{"formula": "pristine p(2×2)-reconstructed Si(100) with buckled dimers", "case": "Cl atom (bonded to In) of intact adsorbed InCl3, coverage 0.85 per nm²", "xc": "r2SCAN on r2SCAN+rVV10 geometries", "remark": "partly dissociated, with a bond stretched by over 18%; at best metastable, as a reacted form is lower; a charge-transfer final state, so the main line may lie higher", "Bader charge of Cl (with the core hole, counting its charge) [e]": 0.09, "adsorbate's gain of Bader electrons with the core hole (which overstates the charge transfer)": 0.52}
{"formula": "ZrSe2/Ga2Se3 heterobilayer with polar α-In2Se3-type Ga2Se3", "case": "1×1 on 1×1 cells, the polar layer strained to fit, the polar layer's dipole towards ZrSe2, which lies on its fourfold side", "xc": "HSE06 on r2SCAN+rVV10 geometries", "remark": "not checked against measurements", "valence band maximum relative to the vacuum above (at 0.29 of the way from Γ to M) [eV]": -5.374, "share of the valence band maximum on layer 1 from the bottom [%]": 100, "share of the valence band maximum on layer 2 from the bottom [%]": 0.00, "conduction band minimum relative to the vacuum above (at M) [eV]": -5.016, "share of the conduction band minimum on layer 1 from the bottom [%]": 1, "share of the conduction band minimum on layer 2 from the bottom [%]": 99}
{"formula": "reaction Me-amd* → CH3CNCH3* + CH3N* on Si-terminated IrSi(011) (axes b < a < c)", "case": "Me-amd: N,N'-dimethylacetamidinate", "xc": "optB88-vdW//rev-vdW-DF2", "remark": "not checked against measurements", "reaction energy (each species adsorbed separately) [eV]": 0.63}
{"formula": "a-SiO2 (4.1 OH/nm²)", "case": "bis(ethylcyclopentadienyl)ruthenium adsorbed on a full inhibitor layer of trimethoxy(phenyl)silane (bound by SiPh(OMe)3 + H* → SiC8H11O2* + CH4O; 2.1 per nm²), 1.45 nm² cell", "xc": "r2SCAN+rVV10", "remark": "one patch of a glass that a learned potential made; the slab has a lower form", "shortest distance from the molecule's H to an inhibitor's O [Å]": 2.29, "height of the precursor's Ru above the undisturbed layer's top heavy atom [Å]": 0.3, "net Bader charge of the adsorbed molecule [e]": 0.02}
{"formula": "tantalum mononitride", "sg": "P-6m2", "case": "WC-type structure, in shear on (11-22) along [-1-123], other stresses relaxed", "xc": "r²SCAN", "remark": "not checked against measurements", "engineering shear strain at the peak stress [%]": 28}
{"formula": "HfO2 (polar orthorhombic Pca2₁) doped with Sc on 6.25% of the cation sublattice and charge-balanced by vacancies on 1.56% of O sites", "case": "(001) film at -3% biaxial strain, one quasi-random Hf30Sc2O63 cell", "xc": "r2SCAN+rVV10", "remark": "not checked against measurements", "mean static permittivity (at fixed strain)": 19.1, "static permittivity normal to the film (at fixed strain)": 21.0, "mean optical permittivity": 4.73, "static permittivity along the long axis a (at fixed strain)": 16.8, "static permittivity along b (at fixed strain)": 19.4, "static permittivity along the polar axis c (at fixed strain)": 21.0}
{"formula": "amorphous mixed oxide of indium, gallium and zinc in the atomic proportions 1:3:6", "case": "Ga atom (bonded to 4 O; 3.96 Å from the defect) at an O vacancy holding one H (charge -1; as H on metal; the missing O was bonded to 1 Ga and 3 Zn; nearest metals Zn at 1.4 Å, Zn at 1.4 Å, Zn at 1.6 Å, Zn at 3.4 Å and Zn at 3.4 Å)", "xc": "r²SCAN", "remark": "not checked against measurements; a learned potential made the glass; metals trap two of the electrons, and in HSE06 such forms are almost never as stable as charge +1; without the cell's charged background, about 0.2 eV higher per unit of positive charge; with the core hole its sign may differ", "initial-state Ga 1s binding-energy shift (relative to its element's mean in the defect-free film) [eV]": -0.04, "initial-state Ga 1s binding-energy shift (relative to the same atom without the defect) [eV]": -0.03}
{"formula": "oxygen-deficient m-Hf0.75Zr0.25O2, S.G. P21/c, 6.25% of the oxygen sublattice vacant without charge compensation", "case": "stress-free, one quasi-random Hf24Zr8O60 cell", "xc": "r2SCAN+rVV10", "remark": "not checked against measurements", "mean static permittivity (at fixed strain)": 18.6, "mean optical permittivity": 5.52, "lowest principal static permittivity (at fixed strain)": 15.4, "middle principal static permittivity (at fixed strain)": 19.1, "highest principal static permittivity (at fixed strain)": 21.2}
{"formula": "an O vacancy with added F near the interface of amorphous Al2O3 on amorphous In3GaZn2O8", "case": "2.6 Å into the amorphous In3GaZn2O8 from interface 1", "xc": "HISS", "remark": "one site in one model; the defect moves or rebonds away from this site; a lower structure may be missing; not checked against measurements", "passivation reaction energy (negative if exothermic) exchanging atoms with F2 molecules (Fermi level at mid-gap of amorphous In3GaZn2O8) [eV]": -3.51, "passivation reaction energy (negative if exothermic) from HF, releasing 1/2 H2 (Fermi level at mid-gap of amorphous In3GaZn2O8) [eV]": -0.47}
{"formula": "the reaction MoO2Cl* → MoO2* + Cl* on Si-terminated Mo5Si3(110)", "xc": "harmonic transition-state theory on RPBE//rev-vdW-DF2", "remark": "the saddle is mainly another motion than the bond's breaking", "log10 of the forward rate constant in s⁻¹ (200 °C)": 7.6, "log10 of the forward rate constant in s⁻¹ (300 °C)": 8.6, "log10 of the forward rate constant in s⁻¹ (400 °C)": 9.3, "log10 of the backward rate constant in s⁻¹ (300 °C, per site at unit coverages)": 4.9}
{"formula": "a-SiO2/a-InGaZnO4 stack", "case": "Ga atom (bonded to 5 O at 1.86 to 2.12 Å; 5.2 Å into the amorphous InGaZnO4 from the interface) in a stack", "xc": "PBEsol ΔSCF on HSE06 geometries", "remark": "atoms' shifts narrowly missed their lab check; one small model of the interface", "core-level Ga 2p binding-energy shift (relative to the mean line inside the amorphous InGaZnO4) [eV]": 0.02, "initial-state part of the Ga 2p shift (relative to the mean line inside the amorphous InGaZnO4) [eV]": 0.00, "final-state (screening) part of the Ga 2p shift (relative to the mean line inside the amorphous InGaZnO4) [eV]": 0.02}
{"formula": "amorphous mixed oxide of indium, gallium and zinc in the atomic proportions 2:1:3", "case": "In atom (bonded to 6 O; 3.04 Å from the defect) at an O vacancy holding two H (charge 0; as two H on metals; the missing O was bonded to 1 In and 2 Zn; nearest metals Zn at 2.2 Å, In at 2.2 Å, Zn at 2.4 Å, In at 2.9 Å and Zn at 3.2 Å)", "xc": "r²SCAN", "remark": "such values missed their lab check, which had only other elements; a learned potential made the glass", "quadrupole coupling C_Q of ¹¹⁵In [MHz]": -247, "field-gradient asymmetry η": 0.24}
{"formula": "boron nitride", "sg": "F-43m", "case": "iron interstitial defect, charge +2, no free-carrier scattering, 1e20 defects/cm³", "xc": "PBEsol (partly with r2SCAN force constants) + T-matrix and Boltzmann transport", "remark": "the same calculation in r2SCAN missed its lab check on dopants that give free carriers; the defect's scattering is probably a little low; from a small supercell, whose images affect the defect strongly; rough, as an atom is too loosely held to be harmonic", "mean phonon-defect scattering rate from the force-constant change alone (3 THz) [ns⁻¹]": 82, "mean phonon-defect scattering rate from the force-constant change alone (4 THz) [ns⁻¹]": 51, "mean phonon-defect scattering rate from the force-constant change alone (6 THz) [ns⁻¹]": 370, "mean phonon-defect scattering rate from the force-constant change alone (8 THz) [ns⁻¹]": 100, "mean phonon-defect scattering rate from the force-constant change alone (12 THz) [ns⁻¹]": 160, "mean phonon-defect scattering rate from the force-constant change alone (16 THz) [ns⁻¹]": 160}
{"formula": "amorphous Si3N4 with 4.3 NH2 and 4.3 NH per nm²", "case": "tricarbonyl(cycloheptatriene)molybdenum adsorbed, 1.16 nm² cell", "xc": "r2SCAN+rVV10", "remark": "not checked against measurements; one patch of a glass that a learned potential made; the slab has a lower form", "molecular adsorption energy (negative if bound) [eV]": -0.92}
{"formula": "nickel monoaluminide", "sg": "Pm-3m", "case": "vacancy-assisted indium migration, on Al's site, paired with a vacancy of Al", "xc": "r²SCAN", "remark": "not checked against measurements", "solute-vacancy binding energy (positive if they attract) [eV]": 0.42}
{"formula": "surface reaction MoI2(ads) + H(ads) → MoI(ads) + HI(ads) on Mo(110)", "xc": "harmonic transition-state theory on rev-vdW-DF2", "remark": "this method missed its lab check on barriers; a bond is so stretched that an adsorbate may be little more than its pieces; no saddle, and the path may rise further", "log10 of the forward rate constant in s⁻¹ (200 °C, per site at unit coverages)": -11.7, "log10 of the forward rate constant in s⁻¹ (300 °C, per site at unit coverages)": -7.2, "log10 of the forward rate constant in s⁻¹ (400 °C, per site at unit coverages)": -4.0}